{"formula": "a-HfO2 at 6.7 OH nm⁻² with surface-bound O-Co(C5H5)* from the CoCp2 + O-H* ligand-exchange step with cyclopentadiene elimination", "case": "reaction Co(C5H5)* + H2 → CoH(C5H5)* + H* (with that H on an atom that held the fragment), cell footprint 1.19 nm², gas pressure set to 10 Pa", "xc": "transition-state theory on ωB97M-V//r2SCAN+rVV10", "remark": "not checked against measurements; one patch of a glass that a learned potential made; the precursor's own reaction is doubtful; the reference surface relaxed to a lower form; with estimated vibrations", "log10[k(250 °C)/s⁻¹] for the adsorbed precursor state reacting": 1.0}
{"formula": "bare TiN(100) slab", "case": "reaction RuCpEt(CO)2 → Ru(C5H5)(CO)2* + Et* (RuCpEt(CO)2 = dicarbonyl(cyclopentadienyl)(ethyl)ruthenium) at a full inhibitor layer of acetic acid (bound by AcOH → C2H3O2* + ½ H2; 5.6 per nm²), in-plane cell area 1.78 nm²", "xc": "r2SCAN+rVV10", "remark": "an unconfirmed saddle", "transition-state Bader charge of the reacting Ti atom [e]": 1.94, "transition-state Bader charge of the reacting Ru atom [e]": 0.61, "transition-state Bader charge of the reacting C atom [e]": 0.11}
{"formula": "methylated amorphous SiO2 (a model of SiOCH), with 2.8 Si-CH3 and 1.4 OH per nm², carrying the product of O-H* + Mo(cht)(CO)3 → O-Mo(CO)3(cht·H)*", "case": "H2 adsorbed, in-plane cell area 1.45 nm²", "xc": "optB88-vdW//r2SCAN+rVV10", "remark": "not checked against measurements; one patch of a glass that a learned potential made; the precursor's own reaction is doubtful; the slab may have a lower form", "E_ads of the molecule (negative = bound) [eV]": -0.10}
{"formula": "clean (110) facet of W", "case": "reaction C3H9Si* → CH3* + C2H6Si* at a full inhibitor layer of chlorotrimethylsilane (bound by SiMe3Cl → SiC3H9* + Cl*; 2.0 per nm²), in-plane cell area 1.48 nm²", "xc": "optB88-vdW//r2SCAN+rVV10", "remark": "r2SCAN+rVV10 missed its lab check on layers' densities and losses", "activation energy [eV]": 0.70}